Task: estimate the DFT (PBEsol) result for a slab model of the (100) surface of MgNi<sub>2</sub>Si<sub>2</sub> (about 11 Å thick (on the ordered crystal's own axes)).
Answer: work function φ 4.6 eV

Q: What does r2SCAN meta-GGA give for the (100) face of Co<sub>3</sub>Si (Pmmn, orthorhombic) (7.9 Å film)?
A: The work function φ is 4.8 eV.

Q: What does DFT (PBEsol) give for the (11-20) surface of BaYPt2P2 (P-3m1) (6.2 Å film)?
A: The work function φ is 3.7 eV.

Task: estimate the HSE06 hybrid DFT result for a slab model of the (010) surface of Y<sub>7</sub>Pd<sub>2</sub>S<sub>2</sub> (about 15 Å thick (on the ordered crystal's own axes), with La for the outermost Y).
Answer: work function φ 3.3 eV

Q: What does SCAN+rVV10 give for the (100) face of Sr<sub>2</sub>Pd<sub>4</sub>As<sub>3</sub> (I-4m2, tetragonal) (8.5 Å film)?
A: The work function φ is 3.9 eV.

Task: estimate the r2SCAN meta-GGA result for the (110) face of TiNbCN (I4<sub>1</sub>md, tetragonal) (4.6 Å film).
Answer: work function φ 3.6 eV

Task: estimate the r2SCAN meta-GGA result for the (100) face of Ti<sub>3</sub>Ge<sub>2</sub> (P4/mbm, tetragonal) (6.7 Å film).
Answer: work function φ 3.9 eV

Task: estimate the r2SCAN meta-GGA result for the (100) face of BaZnAl<sub>3</sub> (I-4m2, tetragonal) (8.9 Å film).
Answer: work function φ 3.5 eV

Task: estimate the vdW-DF result for the (11-20) face of ScAgSn (P-6m2, hexagonal) (4.7 Å film).
Answer: work function φ 3.9 eV

Task: estimate the optB88-vdW result for the (001) face of WPtAu (P4/nmm, tetragonal) (12.3 Å film) (remark: doubtful).
Answer: work function φ 5.4 eV

Task: estimate the HSE06 hybrid DFT result for the (101) face of Ru<sub>2</sub>ZnAl<sub>3</sub> (P4/mmm, tetragonal) (11.7 Å film).
Answer: work function φ 3.8 eV

Task: estimate the r2SCAN meta-GGA result for the (010) face of Sc<sub>3</sub>Te<sub>2</sub>S<sub>2</sub> (C2/m, monoclinic) (9.4 Å film).
Answer: work function φ 4.0 eV

Q: What does HSE03 give for the (110) face of Ra<sub>2</sub>SrPtO<sub>6</sub> (Fm-3m, cubic) (12.1 Å film)?
A: The work function φ is 4.7 eV.

Task: estimate the DFT (PBEsol) result for a slab model of the (001) surface of ZnInGa (about 12 Å thick (on the ordered crystal's own axes), with Cd for the outermost Ga).
Answer: work function φ 3.9 eV

Q: What does HSE12s give for the (001) face of Mg<sub>2</sub>LaY<sub>2</sub> (Cmcm, orthorhombic) (11.0 Å film)?
A: The work function φ is 3.4 eV.

Task: estimate the DFT-LDA result for the (100) face of AgIn<sub>5</sub>Sb (I4mm, tetragonal) (6.6 Å film) (remark: doubtful: the cells may differ in a second way, such as a distortion that only some of them made, so their differences needn't come from the stated change).
Answer: work function φ 4.0 eV

Q: What does DFT (PBEsol) give for the (11-20) surface of ZrCuGa (P-6m2) (6.2 Å film)?
A: The work function φ is 4.3 eV.

Q: What does DFT (PBEsol) give for the (11-20) face of Sc<sub>4</sub>Ir<sub>3</sub>Ag (R-3m, rhombohedral) (11.4 Å film)?
A: The work function φ is 4.0 eV.

Task: estimate the HSE06 hybrid DFT result for a slab model of the (100) surface of ZrIrSi (about 13 Å thick).
Answer: work function φ 4.9 eV

Task: estimate the HSE06 hybrid DFT result for the (100) face of BaGa<sub>4</sub> (I4/mmm, tetragonal) (11.3 Å film).
Answer: work function φ 3.5 eV

Task: estimate the HISS result for the (100) surface of NpPd2Ge2 (I4/mmm) (8.2 Å film).
Answer: work function φ 4.1 eV

Task: estimate the DFT (PBEsol) result for the (100) face of Ag<sub>3</sub>In (I4/mmm, tetragonal) (6.2 Å film).
Answer: work function φ 4.3 eV

Q: What does DFT (PBEsol) give for the (001) surface of Pd5AuIn6 (P2/m) (20.9 Å film)?
A: The work function φ is 4.6 eV.

Task: estimate the r2SCAN+SOC result for the (110) surface of Ti2W (I4/mmm) (11.3 Å film).
Answer: work function φ 4.6 eV